Calculated properties

crystal & space group & case & method & remark & result \\
\hline
hexagonal Cr1 Ti10 V1 & P-62m, No. 189 & (2,2) superlattice & r2SCAN & - & ΔEf 0.09 eV/atom \\
rhombohedral As1 Ca1 H1 & R3m, No. 160 & - & r2SCAN & - & ΔEf -0.82 eV/atom \\
tetragonal Al1 Cu1 N1 Sr1 & P4/nmm, No. 129 & - & r2SCAN & doubtful & density of states N(E) averaged over approximately EF ± 0.4 eV 0.285 states/eV per atom \\
monoclinic Ba1 F2 Pb1 Sb2 Zn2 & P2_1/m, No. 11 & (2,2) superlattice & HSE06 & doubtful: it includes the strain energy of another functional's geometry & ΔEf -1.42 eV/atom \\
orthorhombic Co1 Ni1 Ta4 & Cmmm, No. 65 & (2,2) superlattice & r2SCAN & - & average distance from Co to its 10 nearest neighbors 2.570 Å \\
tetragonal Bi2 Hg1 Na2 Sr2 Zn1 & P-4m2, No. 115 & (2,2) superlattice & r2SCAN & - & orientationally averaged effective hole mass (harmonic average) 0.244 m0 \\
tetragonal Fe2 Pt2 Rh1 Ru1 & P4mm, No. 99 & (1,1) superlattice & v2-sregTM & not the ground state & density of states N(E) averaged over approximately EF ± 0.4 eV 1.073 states/eV per atom; spin polarization ratio near the Fermi energy 3.35 %; maximum site-projected spin moment 2.856 Bohr magnetons \\
triclinic H2 In2 S1 Se1 & P1, No. 1 & (1,1) superlattice & mBEEF & doubtful: it includes the strain energy of another functional's geometry & ΔEf -0.41 eV/atom \\
Ga2 Mg2 S5 & - & free-standing 2D crystal, parallel-stacked bilayer, S on top of Ga & LDA & - & calculated energy gap 1.23 eV \\
cubic Nb3 Tl1 & Pm-3n, No. 223 & - & SevenNet-0 (machine-learned potential) & - & ΔEf 0.19 eV/atom \\
orthorhombic Ba1 Cu1 O3 Sr1 & Pmmn, No. 59 & (2,2) superlattice & r2SCAN & - & density of states N(E) averaged over approximately EF ± 0.4 eV 0.128 states/eV per atom; spin polarization ratio near the Fermi energy 16.32 % \\
tetragonal Ag1 Ni2 Pb1 & I4/mmm, No. 139 & - & r2SCAN & - & cell volume per atom 15.2 Å^3/atom \\
Ta3Ag & P4/mmm & - & r2SCAN & - & density of states N(E) averaged over approximately EF ± 0.4 eV 0.846 states/eV per atom \\
orthorhombic Fe1 Ru1 Si4 & Pmma, No. 51 & (2,2) superlattice & r2SCAN & - & theoretical density 5.605 g/cm^3; average nearest-neighbor distance 2.335 Å; cell length a 3.936 Å; unit cell dimension b 5.169 Å; lattice parameter c 7.843 Å; average distance from Fe to its 8 nearest neighbors 2.386 Å \\
tetragonal Ag1 Cd1 Cu1 S4 Sn1 & I-4, No. 82 & - & MACE-MPA-0 (machine-learned potential) & - & cell volume per atom 23.5 Å^3/atom \\
orthorhombic Cu5 In1 Pb1 Pt5 & Pmmm, No. 47 & (1,1) superlattice & PBEsol & - & cell volume per atom 14.6 Å^3/atom \\
monoclinic Cd3 Mg3 Se2 Te4 & Cm, No. 8 & - & HLE16 & - & orientationally averaged effective hole mass (harmonic average) 0.545 m0 \\
Ba2SrMgS4 & P2/m & - & HSE06+BSE & - & n(589 nm) with excitonic effects 2.491 \\
perovskite-type RbNbO3 & Amm2, No. 38 & - & M08-HX & - & calculated energy gap 7.16 eV \\
Fe6AlGa & P4/mmm & 1 + 1 superlattice & PET-OMat-S (machine-learned potential) & - & bulk modulus B0 120 GPa \\
ScGaNb2O8 & P2 & 1 + 1 superlattice & r2SCANh & - & calculated energy gap 4.46 eV \\
orthorhombic Cu5 Mo1 Rh1 Ta1 & Amm2, No. 38 & (1,1) superlattice & r2SCAN+SOC & doubtful: it includes the strain energy of another functional's geometry & ΔEf 0.14 eV/atom \\
monoclinic Al4 Co2 Ni3 Pt3 & Pc, No. 7 & (2,2) superlattice & PBEsol & - & cell volume per atom 12.7 Å^3/atom \\
P1 Si1 & - & free-standing 2D crystal, bilayer, one layer rotated by 180°, P at the hollow site & r2SCAN+D3(BJ) & - & EA 4.54 eV \\